Relaxed structures from a DFT study of Sr on Hf's site next to interstitial Cu in HfO2 (P21/c)

They can include metastable forms and reference structures, such as a clean host or a free molecule. Learned potentials proposed many of the starting structures, and made any amorphous part.

A periodic cell (CuHf47O96Sr, charge +1), relaxed in HSE06:
145
Lattice="-4.2463 10.3485 -5.2284 4.2463 10.3485 5.2284 11.134 -5.1742 -5.2284" pbc="T T T"
Hf 7.714 7.646 -8.941
Cu 8.997 5.243 -7.851
O 6.182 6.458 -7.903
O 6.63 3.95 -7.717
O 6.696 9.09 -7.74
O 8.283 1.663 -7.138
O 8.529 6.81 -7.073
O 3.372 6.907 -7.033
Hf 5.07 2.766 -6.774
Hf 0.028 7.948 -6.811
Hf 5.066 8.007 -6.762
Hf 7.308 0.183 -6.326
Hf 2.219 5.376 -6.324
Hf 7.315 10.576 -6.303
O 8.933 4.545 -6.184
Hf 7.044 5.407 -6.164
O 3.971 9.539 -6.068
O 9.063 -0.866 -6.027
O 3.95 4.311 -6.022
O 9.019 9.419 -6.033
O -1.137 9.467 -6.032
O 0.654 6.495 -5.381
O 10.885 6.544 -5.367
O 0.685 11.659 -5.379
O 10.956 -3.856 -5.301
O 5.762 1.338 -5.347
O 5.632 6.569 -5.261
O 5.746 11.704 -5.331
O 10.894 11.668 -5.341
O 11.047 1.172 -5.161
O 1.239 8.96 -5.236
O 6.204 3.858 -5.084
O 6.242 9.033 -5.116
O 8.087 0.883 -4.444
O 2.943 5.996 -4.422
O 8.004 6.078 -4.418
O 2.938 11.2 -4.443
O 8.052 11.219 -4.443
Hf -0.162 10.107 -4.279
O -2.115 11.195 -4.27
Hf 9.813 5.029 -4.151
Hf 9.759 10.113 -4.151
Hf 9.8 -0.183 -4.145
Hf 4.611 4.94 -4.075
Hf 4.671 10.144 -4.132
Hf 9.773 15.307 -4.136
Hf 6.914 2.378 -3.717
Hf 12.041 2.372 -3.691
Hf 1.822 7.521 -3.703
Hf 6.856 7.582 -3.653
Hf 12.048 7.562 -3.713
Hf 1.815 12.73 -3.696
Hf 6.872 12.723 -3.704
Hf 11.939 12.673 -3.708
O 8.642 3.482 -3.511
O -1.741 8.885 -3.474
O 8.619 -1.719 -3.42
O 3.465 3.429 -3.382
O 3.567 8.585 -3.448
O 8.591 8.634 -3.402
O -1.656 13.815 -3.403
O 3.509 13.801 -3.421
O 8.581 13.818 -3.419
O 0.376 6.288 -2.793
O 10.451 6.439 -2.754
O 0.183 11.613 -2.752
O 10.293 11.607 -2.792
O 5.343 16.778 -2.76
O 5.342 1.261 -2.745
O 10.438 1.266 -2.679
O 5.318 6.41 -2.687
O 0.857 9.172 -2.68
O 5.304 11.6 -2.718
O 5.829 -1.24 -2.555
O 0.69 3.84 -2.47
O 5.799 3.905 -2.494
O 10.92 3.932 -2.482
O 5.813 9.104 -2.476
O 10.918 9.09 -2.523
O 0.695 14.276 -2.495
O 5.797 14.267 -2.496
O 12.779 1.696 -1.815
O 7.659 1.75 -1.85
O 2.549 6.894 -1.801
O 7.628 6.9 -1.79
O 12.771 6.881 -1.83
O 2.51 12.066 -1.819
O 7.596 12.077 -1.804
O 2.549 17.234 -1.836
O 2.512 1.678 -1.736
Hf -0.893 2.797 -1.52
Hf 4.242 2.786 -1.525
Hf 9.383 2.82 -1.54
Sr -0.868 7.841 -1.477
Hf 4.243 7.97 -1.508
Hf 9.345 7.978 -1.528
Hf 4.234 13.144 -1.516
Hf -0.826 13.207 -1.528
Hf 6.516 0.228 -1.165
Hf 1.334 0.148 -1.084
Hf 1.386 5.37 -1.077
Hf 6.463 5.379 -1.081
Hf 11.589 5.388 -1.096
Hf 1.336 10.538 -1.101
Hf 6.446 10.564 -1.065
Hf 1.367 15.769 -1.079
O 3.079 4.279 -0.785
O 8.188 4.307 -0.823
O 13.301 4.297 -0.789
O 3.056 9.477 -0.805
O 8.178 9.496 -0.811
O 3.05 14.644 -0.801
O 4.912 6.5 -0.097
O 10.021 6.496 -0.136
O 4.879 11.681 -0.093
O 0.235 3.813 0.1
O 5.383 3.82 0.116
O 10.497 3.849 0.115
O 5.36 9.018 0.129
O 10.469 8.996 0.098
O 0.248 14.218 0.102
O 5.374 14.173 0.125
O 0.219 19.371 0.116
O 0.283 9.135 0.217
O 7.209 6.031 0.804
O 2.198 6.106 0.795
O 12.34 6.064 0.79
O 7.191 11.213 0.827
O 2.1 11.264 0.775
O 2.138 16.496 0.78
Hf 3.819 4.969 1.092
Hf 8.928 4.961 1.072
Hf 3.781 10.137 1.086
Hf 8.917 10.139 1.074
Hf 3.828 15.298 1.082
Hf 6.032 7.54 1.522
Hf 11.147 7.553 1.503
Hf 5.991 12.698 1.562
O 7.753 8.624 1.788
O 2.625 8.651 1.838
O 2.608 13.839 1.83
O 4.474 6.432 2.521
O 4.444 11.563 2.533
O 4.953 9.079 2.749
Hf 3.349 7.972 3.7

A periodic cell (CuHf47O96Sr, net moment 1 μB), relaxed in HSE06:
145
Lattice="-4.2463 10.3485 -5.2284 4.2463 10.3485 5.2284 11.134 -5.1742 -5.2284" pbc="T T T"
Hf 7.736 7.61 -8.937
O 6.178 6.457 -7.911
O 6.65 3.957 -7.715
O 6.69 9.101 -7.739
O 8.295 1.66 -7.139
O 3.376 6.908 -7.034
O 8.497 6.875 -7.038
Hf 5.091 2.776 -6.776
Hf 0.025 7.947 -6.812
Hf 5.081 8.003 -6.765
Hf 7.312 0.19 -6.327
Hf 2.222 5.379 -6.322
Hf 7.32 10.58 -6.305
Hf 7.103 5.419 -6.157
O 8.943 4.526 -6.067
O -1.123 9.492 -6.091
O 3.966 9.529 -6.063
O 9.066 -0.867 -6.025
O 3.95 4.312 -6.024
O 9.033 9.459 -6.032
O 0.651 6.493 -5.381
O 10.889 6.542 -5.362
O 0.684 11.663 -5.38
O 10.925 -3.854 -5.31
O 5.766 1.338 -5.345
O 5.649 6.571 -5.265
O 5.747 11.702 -5.327
O 10.905 11.677 -5.343
O 11.044 1.175 -5.164
O 1.223 8.959 -5.234
O 6.209 3.858 -5.083
O 6.245 9.038 -5.113
O 8.093 0.884 -4.441
O 2.947 6.007 -4.425
O 7.995 6.082 -4.364
O -2.123 11.219 -4.358
O 2.939 11.199 -4.441
O 8.054 11.227 -4.436
Hf -0.213 10.096 -4.285
Hf 9.793 5.007 -4.158
Hf 9.812 -0.19 -4.142
Hf 4.623 4.949 -4.087
Hf 4.669 10.145 -4.135
Hf 9.771 10.13 -4.145
Hf 9.785 15.311 -4.134
Hf 6.915 2.376 -3.713
Hf 12.044 2.375 -3.689
Hf 1.811 7.527 -3.703
Hf 12.04 7.557 -3.715
Hf 1.797 12.721 -3.695
Hf 6.879 12.727 -3.699
Hf 11.993 12.689 -3.719
Hf 6.856 7.592 -3.649
O -1.701 8.793 -3.552
O 8.635 3.473 -3.468
O 8.617 -1.718 -3.421
O 3.474 3.439 -3.393
O 3.565 8.586 -3.447
O 8.596 8.644 -3.403
O -1.653 13.824 -3.405
O 3.505 13.791 -3.426
O 8.587 13.825 -3.414
O 0.375 6.284 -2.794
O 0.168 11.61 -2.753
O 10.301 11.613 -2.784
O 5.344 16.776 -2.758
O 5.342 1.26 -2.746
O 10.439 1.27 -2.68
O 5.317 6.416 -2.685
O 10.448 6.443 -2.749
O 0.861 9.18 -2.678
O 5.31 11.602 -2.719
O 5.829 -1.242 -2.555
Cu -2.121 10.386 -2.613
O 0.691 3.841 -2.471
O 5.801 3.91 -2.492
O 10.922 3.927 -2.475
O 5.809 9.111 -2.474
O 10.924 9.094 -2.521
O 0.69 14.266 -2.495
O 5.793 14.268 -2.495
O 2.518 1.696 -1.772
O 7.653 1.742 -1.838
O 12.78 1.705 -1.812
O 2.544 6.898 -1.799
O 7.618 6.922 -1.768
O 12.768 6.88 -1.828
O 2.508 12.059 -1.823
O 7.602 12.087 -1.799
O 2.541 17.237 -1.827
Hf -0.894 2.796 -1.518
Hf 4.244 2.79 -1.529
Hf 9.379 2.818 -1.534
Sr -0.867 7.861 -1.481
Hf 4.239 7.974 -1.507
Hf 9.351 7.978 -1.53
Hf 4.231 13.141 -1.522
Hf -0.865 13.195 -1.525
Hf 6.507 0.222 -1.155
Hf 1.347 0.178 -1.077
Hf 1.381 5.369 -1.075
Hf 6.462 5.385 -1.078
Hf 11.586 5.388 -1.096
Hf 1.327 10.538 -1.101
Hf 6.453 10.57 -1.068
Hf 1.358 15.754 -1.083
O 3.081 4.284 -0.789
O 8.187 4.313 -0.818
O 13.296 4.295 -0.788
O 3.058 9.481 -0.804
O 8.187 9.507 -0.818
O 3.053 14.638 -0.811
O 4.91 6.505 -0.096
O 10.016 6.495 -0.132
O 4.883 11.683 -0.097
O 0.242 3.807 0.105
O 5.382 3.823 0.117
O 10.493 3.848 0.12
O 5.364 9.021 0.128
O 10.472 8.994 0.098
O 0.242 14.215 0.105
O 5.376 14.176 0.121
O 0.218 19.379 0.11
O 0.302 9.129 0.225
O 7.199 6.021 0.816
O 2.197 6.106 0.795
O 12.335 6.06 0.792
O 7.194 11.21 0.824
O 2.105 11.266 0.777
O 2.126 16.445 0.778
Hf 3.818 4.965 1.096
Hf 8.922 4.958 1.077
Hf 3.785 10.139 1.088
Hf 8.92 10.136 1.073
Hf 3.825 15.291 1.081
Hf 6.027 7.543 1.525
Hf 11.15 7.55 1.505
Hf 5.999 12.703 1.556
O 7.763 8.606 1.768
O 2.63 8.652 1.838
O 2.611 13.828 1.827
O 4.471 6.428 2.52
O 4.447 11.569 2.529
O 4.956 9.08 2.747
Hf 3.357 7.981 3.705

A periodic cell (CuHf47O96Sr, charge -1), relaxed in HSE06:
145
Lattice="-4.2463 10.3485 -5.2284 4.2463 10.3485 5.2284 11.134 -5.1742 -5.2284" pbc="T T T"
Hf 7.759 7.565 -8.903
Cu 8.616 4.769 -8.072
O 6.153 6.462 -7.917
O 6.696 3.968 -7.742
O 6.674 9.115 -7.736
O 8.286 1.661 -7.151
O 3.373 6.91 -7.029
O 8.441 6.992 -6.973
Hf 5.12 2.792 -6.775
Hf 0.002 7.965 -6.78
Hf 5.086 8.004 -6.762
Hf 2.232 10.565 -6.356
Hf 7.311 0.191 -6.327
Hf 2.219 5.386 -6.315
Hf 7.322 10.581 -6.307
Hf 7.205 5.487 -6.154
O 3.95 9.521 -6.052
O -1.103 9.566 -6.147
O 9.069 -0.868 -6.031
O 3.948 4.314 -6.03
O 8.964 4.538 -6.039
O 9.053 9.505 -6.045
O 0.642 6.493 -5.37
O 0.668 11.671 -5.357
O 10.902 11.659 -5.362
O 10.908 -3.869 -5.315
O 5.764 1.337 -5.341
O 10.89 6.53 -5.346
O 5.665 6.585 -5.258
O 5.746 11.703 -5.324
O 11.034 1.176 -5.173
O 1.189 8.978 -5.204
O 6.223 3.865 -5.099
O 6.244 9.048 -5.108
O 8.095 0.885 -4.447
O 2.948 6.02 -4.423
O -2.148 11.201 -4.386
O 2.942 11.204 -4.435
O 8.051 11.226 -4.427
O 8.004 6.088 -4.318
Hf 9.79 4.99 -4.165
Hf -0.301 10.109 -4.217
Hf 9.818 -0.201 -4.14
Hf 4.64 4.956 -4.109
Hf 4.663 10.145 -4.136
Hf 9.77 10.123 -4.15
Hf 9.794 15.316 -4.144
O -1.567 8.514 -3.769
Hf 12.026 12.623 -3.773
Hf 6.912 2.377 -3.715
Hf 12.039 2.373 -3.691
Hf 1.784 7.537 -3.7
Hf 12.036 7.548 -3.711
Hf 1.781 12.715 -3.691
Hf 6.892 12.73 -3.692
Hf 6.846 7.6 -3.641
O 8.631 3.461 -3.451
O 8.603 -1.714 -3.419
O 3.487 3.441 -3.406
O 3.553 8.589 -3.441
O 8.595 8.643 -3.401
O -1.64 13.806 -3.425
O 3.51 13.78 -3.431
O 8.608 13.824 -3.408
O 0.368 6.269 -2.79
O 10.294 11.597 -2.782
O 5.334 1.259 -2.739
O 10.436 1.272 -2.683
O 5.314 6.417 -2.683
O 10.446 6.439 -2.737
O 0.849 9.189 -2.65
O 0.178 11.627 -2.738
O 5.327 11.602 -2.719
O 5.333 16.775 -2.743
O 5.82 -1.246 -2.539
O 0.692 3.836 -2.468
O 5.806 3.915 -2.497
O 10.919 3.921 -2.468
O 5.803 9.114 -2.472
O 10.929 9.085 -2.516
O 0.688 14.258 -2.505
O 5.8 14.269 -2.494
O 2.508 1.73 -1.778
O 7.64 1.735 -1.83
O 12.771 1.72 -1.806
O 2.527 6.906 -1.789
O 12.764 6.877 -1.815
O 2.518 12.05 -1.821
O 7.616 12.098 -1.783
O 2.513 17.253 -1.791
O 7.607 6.936 -1.748
Hf -0.892 2.786 -1.508
Hf 4.247 2.792 -1.528
Hf 9.369 2.811 -1.529
Sr -0.88 7.877 -1.493
Hf 4.227 7.974 -1.507
Hf 9.354 7.973 -1.526
Hf 4.237 13.131 -1.53
Hf -0.907 13.155 -1.528
Hf 1.353 0.191 -1.093
Hf 1.372 5.363 -1.071
Hf 6.459 5.386 -1.075
Hf 11.58 5.384 -1.091
Hf 1.314 10.541 -1.098
Hf 6.463 10.572 -1.067
Hf 1.349 15.712 -1.102
O 3.089 4.297 -0.8
O 8.189 4.32 -0.815
O 13.296 4.294 -0.792
O 3.061 9.485 -0.803
O 8.193 9.51 -0.815
O 3.072 14.633 -0.834
O 4.907 6.507 -0.096
O 10.009 6.494 -0.122
O 4.891 11.68 -0.099
O 0.244 3.789 0.121
O 5.386 3.826 0.112
O 10.494 3.846 0.128
O 5.369 9.018 0.126
O 10.471 8.992 0.105
O 0.232 14.189 0.101
O 5.382 14.173 0.121
O 0.225 19.358 0.095
O 0.314 9.116 0.232
O 7.187 6.008 0.835
O 12.326 6.05 0.801
O 2.185 6.091 0.806
O 7.191 11.198 0.835
O 2.104 11.256 0.786
O 2.071 16.301 0.789
Hf 3.816 4.958 1.095
Hf 8.92 4.955 1.088
Hf 3.787 10.136 1.085
Hf 8.92 10.129 1.084
Hf 3.827 15.271 1.084
Hf 6.023 7.543 1.531
Hf 11.144 7.546 1.518
Hf 6.009 12.709 1.554
O 2.634 8.643 1.832
O 7.767 8.587 1.767
O 2.629 13.789 1.822
O 4.466 6.421 2.512
O 4.453 11.567 2.524
O 4.953 9.078 2.735
Hf 3.359 7.977 3.699

A periodic cell (CuHf47O96Sr, charge +1), relaxed in DD-r2SCAN (22% exact exchange):
145
Lattice="-4.2408 10.328 -5.2028 4.2408 10.328 5.2028 11.0645 -5.164 -5.2028" pbc="T T T"
Hf 7.652 7.633 -8.9
O 6.125 6.446 -7.859
Cu 8.932 5.235 -7.812
O 6.579 3.951 -7.681
O 6.647 9.075 -7.703
O 8.188 1.704 -7.067
O 8.466 6.797 -7.036
O 3.318 6.919 -6.976
Hf 0.01 7.929 -6.775
Hf 5.028 2.76 -6.736
Hf 5.023 7.988 -6.726
Hf 7.251 0.183 -6.293
Hf 2.188 5.364 -6.293
Hf 7.259 10.552 -6.27
O 8.879 4.547 -6.153
Hf 6.99 5.394 -6.132
O 3.953 9.546 -6.059
O 9.018 -0.834 -6.017
O 3.93 4.329 -6.013
O 8.966 9.413 -6.017
O -1.14 9.464 -6.015
O 10.878 -3.846 -5.269
O 5.709 1.336 -5.313
O 0.629 6.487 -5.347
O 10.81 6.534 -5.334
O 0.664 11.642 -5.349
O 10.818 11.648 -5.308
O 5.696 11.683 -5.297
O 5.586 6.558 -5.23
O 1.222 8.943 -5.212
O 10.972 1.172 -5.13
O 6.161 3.846 -5.061
O 6.201 9.011 -5.092
O 8.014 0.854 -4.394
O 2.899 5.964 -4.38
O 7.94 6.049 -4.377
O 2.895 11.155 -4.402
O 7.985 11.177 -4.401
Hf -0.172 10.09 -4.259
O -2.124 11.167 -4.248
Hf 9.74 -0.18 -4.12
Hf 4.577 4.935 -4.052
Hf 9.752 5.019 -4.128
Hf 4.637 10.128 -4.11
Hf 9.701 10.096 -4.129
Hf 9.714 15.282 -4.113
Hf 6.866 2.377 -3.697
Hf 11.97 2.371 -3.671
Hf 1.801 7.509 -3.685
Hf 11.974 7.551 -3.693
Hf 1.793 12.708 -3.679
Hf 6.827 12.702 -3.683
Hf 11.866 12.656 -3.683
Hf 6.81 7.571 -3.634
O 8.602 3.455 -3.508
O -1.743 8.87 -3.457
O 8.585 -1.742 -3.424
O 3.454 3.401 -3.385
O 3.553 8.548 -3.45
O 8.553 8.597 -3.4
O -1.645 13.772 -3.401
O 3.498 13.751 -3.423
O 8.546 13.769 -3.42
O 0.361 6.274 -2.775
O 10.229 11.579 -2.771
O 5.301 1.257 -2.726
O 10.372 1.261 -2.66
O 5.277 6.396 -2.668
O 10.385 6.424 -2.733
O 0.848 9.157 -2.667
O 0.166 11.586 -2.735
O 5.265 11.575 -2.697
O 5.304 16.742 -2.74
O 5.799 -1.235 -2.545
O 0.686 3.836 -2.462
O 5.769 3.901 -2.485
O 10.865 3.926 -2.473
O 5.781 9.09 -2.468
O 10.863 9.076 -2.514
O 0.691 14.249 -2.486
O 5.767 14.241 -2.487
O 12.698 1.712 -1.786
O 7.599 1.772 -1.818
O 2.514 6.904 -1.773
O 7.569 6.91 -1.759
O 12.687 6.891 -1.798
O 2.477 12.064 -1.792
O 7.538 12.077 -1.772
O 2.516 17.221 -1.807
O 2.483 1.694 -1.713
Hf -0.893 2.791 -1.511
Hf 4.218 2.778 -1.517
Hf 9.333 2.812 -1.529
Sr -0.87 7.826 -1.465
Hf 4.218 7.953 -1.498
Hf 9.296 7.96 -1.518
Hf 4.209 13.116 -1.507
Hf -0.825 13.177 -1.521
Hf 6.482 0.226 -1.161
Hf 1.324 0.15 -1.078
Hf 1.372 5.359 -1.071
Hf 6.426 5.366 -1.074
Hf 11.526 5.375 -1.089
Hf 1.326 10.515 -1.094
Hf 6.41 10.541 -1.059
Hf 1.354 15.737 -1.071
O 3.078 4.294 -0.801
O 8.161 4.322 -0.836
O 13.248 4.311 -0.802
O 3.055 9.481 -0.817
O 8.15 9.499 -0.825
O 3.046 14.636 -0.812
O 4.881 6.491 -0.09
O 9.964 6.486 -0.128
O 4.849 11.662 -0.086
O 0.241 3.806 0.096
O 5.363 3.811 0.112
O 10.452 3.839 0.111
O 5.34 9 0.125
O 10.425 8.977 0.094
O 5.355 14.146 0.119
O 0.254 14.19 0.098
O 0.224 19.332 0.115
O 0.29 9.117 0.213
O 7.159 5.997 0.822
O 12.262 6.028 0.809
O 2.177 6.075 0.81
O 2.08 11.225 0.792
O 7.142 11.169 0.842
O 2.119 16.451 0.801
Hf 3.807 4.963 1.088
Hf 8.888 4.955 1.07
Hf 3.768 10.121 1.085
Hf 8.878 10.123 1.071
Hf 3.814 15.271 1.079
Hf 6.005 7.529 1.515
Hf 11.095 7.542 1.496
Hf 5.966 12.677 1.553
O 2.63 8.615 1.814
O 7.736 8.586 1.761
O 2.613 13.794 1.806
O 4.453 6.417 2.515
O 4.423 11.542 2.528
O 4.942 9.065 2.732
Hf 3.345 7.955 3.685

A periodic cell (CuHf47O96Sr, net moment 1 μB), relaxed in DD-r2SCAN (22% exact exchange):
145
Lattice="-4.2408 10.328 -5.2028 4.2408 10.328 5.2028 11.0645 -5.164 -5.2028" pbc="T T T"
Hf 7.672 7.596 -8.896
O 6.12 6.442 -7.867
O 6.599 3.955 -7.68
O 6.641 9.083 -7.703
O 8.2 1.699 -7.069
O 3.322 6.917 -6.978
O 8.431 6.863 -6.999
Hf 0.005 7.927 -6.777
Hf 5.049 2.768 -6.739
Hf 5.037 7.983 -6.729
Hf 7.254 0.188 -6.296
Hf 2.19 5.365 -6.291
Hf 7.262 10.554 -6.273
Hf 7.048 5.404 -6.126
O -1.123 9.491 -6.077
O 3.947 9.534 -6.054
O 9.02 -0.837 -6.017
O 3.929 4.328 -6.015
O 8.889 4.529 -6.04
O 8.981 9.453 -6.017
O 0.662 11.644 -5.35
O 10.848 -3.844 -5.278
O 5.712 1.335 -5.312
O 0.625 6.483 -5.348
O 10.813 6.53 -5.329
O 5.696 11.68 -5.294
O 10.828 11.656 -5.31
O 5.602 6.558 -5.234
O 1.207 8.94 -5.211
O 10.969 1.174 -5.134
O 6.165 3.845 -5.061
O 6.203 9.015 -5.091
O 8.019 0.854 -4.393
O 2.904 5.973 -4.384
O 2.895 11.153 -4.4
O 7.985 11.182 -4.395
O 7.928 6.048 -4.321
Hf -0.222 10.079 -4.265
O -2.132 11.187 -4.332
Hf 9.75 -0.188 -4.118
Hf 4.589 4.941 -4.064
Hf 9.732 4.997 -4.134
Hf 4.634 10.127 -4.112
Hf 9.711 10.111 -4.124
Hf 9.724 15.284 -4.112
Hf 6.867 2.374 -3.694
Hf 11.972 2.372 -3.67
Hf 1.789 7.514 -3.685
Hf 11.966 7.545 -3.695
Hf 1.775 12.698 -3.678
Hf 6.834 12.704 -3.679
Hf 11.92 12.671 -3.695
Hf 6.809 7.579 -3.63
O 8.595 3.443 -3.465
O -1.701 8.773 -3.539
O 8.582 -1.741 -3.424
O 3.462 3.409 -3.397
O 3.549 8.548 -3.448
O 8.556 8.604 -3.402
O 3.493 13.74 -3.429
O -1.643 13.78 -3.404
O 8.55 13.774 -3.415
O 0.358 6.269 -2.776
O 10.235 11.583 -2.764
O 5.301 1.255 -2.727
O 10.372 1.263 -2.66
O 5.276 6.4 -2.667
O 10.381 6.428 -2.728
O 0.852 9.164 -2.666
O 0.15 11.582 -2.736
O 5.27 11.576 -2.699
O 5.304 16.739 -2.738
Cu -2.116 10.366 -2.6
O 5.798 -1.238 -2.546
O 0.686 3.835 -2.464
O 5.771 3.905 -2.483
O 10.866 3.92 -2.466
O 5.776 9.096 -2.466
O 10.868 9.078 -2.512
O 0.685 14.238 -2.486
O 5.763 14.241 -2.487
O 12.698 1.721 -1.783
O 7.593 1.762 -1.807
O 2.508 6.906 -1.771
O 12.684 6.889 -1.796
O 2.474 12.056 -1.796
O 7.544 12.085 -1.768
O 2.507 17.224 -1.798
O 2.488 1.712 -1.75
O 7.558 6.93 -1.737
Hf -0.894 2.789 -1.509
Hf 4.219 2.781 -1.521
Hf 9.328 2.809 -1.523
Sr -0.869 7.844 -1.469
Hf 4.213 7.955 -1.498
Hf 9.301 7.958 -1.52
Hf 4.206 13.111 -1.513
Hf -0.865 13.164 -1.518
Hf 6.472 0.219 -1.151
Hf 1.336 0.177 -1.073
Hf 1.366 5.356 -1.07
Hf 6.424 5.371 -1.072
Hf 11.523 5.374 -1.089
Hf 1.316 10.514 -1.094
Hf 6.416 10.545 -1.062
Hf 1.345 15.72 -1.075
O 3.079 4.297 -0.805
O 8.159 4.327 -0.831
O 13.242 4.308 -0.802
O 3.056 9.483 -0.816
O 8.158 9.509 -0.832
O 3.049 14.63 -0.824
O 4.878 6.495 -0.09
O 9.958 6.484 -0.124
O 4.852 11.662 -0.091
O 0.247 3.799 0.101
O 5.362 3.813 0.112
O 10.448 3.838 0.116
O 5.343 9.001 0.123
O 10.427 8.974 0.093
O 5.356 14.146 0.115
O 0.247 14.184 0.1
O 0.222 19.339 0.108
O 0.308 9.11 0.221
O 7.148 5.986 0.834
O 12.258 6.023 0.81
O 2.175 6.073 0.811
O 2.083 11.225 0.793
O 7.144 11.164 0.84
O 2.103 16.396 0.799
Hf 3.805 4.958 1.092
Hf 8.882 4.951 1.074
Hf 3.771 10.121 1.086
Hf 8.88 10.118 1.069
Hf 3.811 15.263 1.077
Hf 6 7.532 1.519
Hf 11.097 7.538 1.498
Hf 5.972 12.681 1.546
O 7.745 8.566 1.741
O 2.635 8.615 1.813
O 2.616 13.781 1.801
O 4.45 6.412 2.514
O 4.425 11.545 2.523
O 4.945 9.065 2.729
Hf 3.352 7.962 3.689

A periodic cell (CuHf47O96Sr, charge -1), relaxed in DD-r2SCAN (22% exact exchange):
145
Lattice="-4.2408 10.328 -5.2028 4.2408 10.328 5.2028 11.0645 -5.164 -5.2028" pbc="T T T"
Hf 7.698 7.552 -8.863
Cu 8.569 4.744 -8.024
O 6.099 6.445 -7.878
O 6.647 3.961 -7.713
O 6.626 9.098 -7.706
O 8.196 1.698 -7.091
O 3.323 6.917 -6.979
O 8.367 7 -6.923
Hf 5.081 2.782 -6.743
Hf -0.017 7.945 -6.746
Hf 5.045 7.984 -6.731
Hf 7.257 0.189 -6.301
Hf 2.19 5.371 -6.287
Hf 2.204 10.541 -6.329
Hf 7.268 10.555 -6.28
Hf 7.152 5.473 -6.133
O -1.099 9.567 -6.137
O 9.026 -0.84 -6.028
O 3.928 4.327 -6.023
O 8.918 4.549 -6.029
O 3.931 9.523 -6.045
O 9.008 9.507 -6.039
O 10.837 -3.859 -5.287
O 5.713 1.334 -5.312
O 0.619 6.481 -5.341
O 10.818 6.519 -5.316
O 10.828 11.638 -5.333
O 0.647 11.651 -5.33
O 5.698 11.68 -5.296
O 5.619 6.571 -5.234
O 1.175 8.958 -5.184
O 10.963 1.175 -5.147
O 6.185 3.852 -5.082
O 6.206 9.025 -5.091
O 8.026 0.858 -4.406
O 2.91 5.987 -4.386
O -2.16 11.158 -4.351
O 2.902 11.16 -4.398
O 7.985 11.18 -4.39
O 7.937 6.047 -4.281
Hf -0.308 10.093 -4.2
Hf 9.759 -0.199 -4.121
Hf 4.61 4.947 -4.091
Hf 9.732 4.981 -4.145
Hf 4.632 10.127 -4.117
Hf 9.713 10.104 -4.134
Hf 9.736 15.288 -4.125
O -1.56 8.484 -3.771
Hf 11.955 12.603 -3.756
Hf 6.867 2.375 -3.7
Hf 11.969 2.37 -3.675
Hf 1.765 7.524 -3.686
Hf 11.966 7.536 -3.695
Hf 1.763 12.693 -3.677
Hf 6.849 12.706 -3.677
Hf 6.804 7.584 -3.629
O 8.595 3.431 -3.456
O 8.569 -1.736 -3.426
O 3.477 3.411 -3.413
O 3.539 8.552 -3.445
O 8.56 8.6 -3.408
O 3.501 13.731 -3.436
O -1.624 13.755 -3.43
O 8.572 13.773 -3.413
O 0.355 6.254 -2.776
O 10.232 11.565 -2.767
O 5.296 1.253 -2.724
O 10.372 1.266 -2.668
O 5.276 6.402 -2.669
O 10.382 6.422 -2.72
O 0.166 11.601 -2.723
O 5.289 11.576 -2.703
O 5.294 16.739 -2.726
O 0.842 9.173 -2.642
O 5.792 -1.243 -2.533
O 0.689 3.83 -2.464
O 5.779 3.909 -2.493
O 10.865 3.914 -2.465
O 5.774 9.097 -2.469
O 10.876 9.068 -2.512
O 0.685 14.232 -2.5
O 5.772 14.243 -2.489
O 2.479 1.747 -1.754
O 12.689 1.738 -1.78
O 7.584 1.753 -1.804
O 2.494 6.914 -1.764
O 12.683 6.886 -1.788
O 2.489 12.048 -1.796
O 7.562 12.093 -1.759
O 2.482 17.24 -1.764
O 7.551 6.943 -1.724
Hf -0.888 2.777 -1.504
Hf 4.225 2.783 -1.523
Hf 9.321 2.802 -1.523
Sr -0.878 7.858 -1.486
Hf 4.205 7.955 -1.502
Hf 9.306 7.953 -1.521
Hf -0.904 13.124 -1.523
Hf 4.215 13.102 -1.524
Hf 1.345 0.187 -1.091
Hf 1.361 5.348 -1.069
Hf 6.424 5.371 -1.074
Hf 11.52 5.369 -1.088
Hf 1.306 10.518 -1.095
Hf 6.429 10.547 -1.066
Hf 1.339 15.678 -1.098
O 3.071 14.628 -0.851
O 3.091 4.311 -0.819
O 8.163 4.333 -0.833
O 13.245 4.307 -0.81
O 3.061 9.488 -0.819
O 8.166 9.51 -0.832
O 4.878 6.496 -0.093
O 9.954 6.483 -0.119
O 4.863 11.659 -0.096
O 0.252 3.78 0.112
O 5.37 3.816 0.103
O 10.45 3.836 0.119
O 5.351 8.997 0.117
O 10.429 8.972 0.097
O 5.364 14.143 0.112
O 0.239 14.158 0.092
O 0.231 19.319 0.089
O 0.321 9.096 0.223
O 7.141 5.974 0.847
O 12.252 6.014 0.814
O 2.164 6.056 0.821
O 2.084 11.214 0.799
O 7.145 11.152 0.847
O 2.048 16.248 0.807
Hf 8.883 4.948 1.081
Hf 3.806 4.95 1.088
Hf 3.775 10.118 1.078
Hf 8.882 10.111 1.077
Hf 3.813 15.244 1.077
Hf 5.999 7.531 1.52
Hf 11.092 7.533 1.508
Hf 5.985 12.686 1.542
O 7.751 8.548 1.738
O 2.642 8.605 1.802
O 2.638 13.74 1.791
O 4.448 6.407 2.502
O 4.434 11.543 2.514
O 4.944 9.063 2.713
Hf 3.357 7.958 3.679
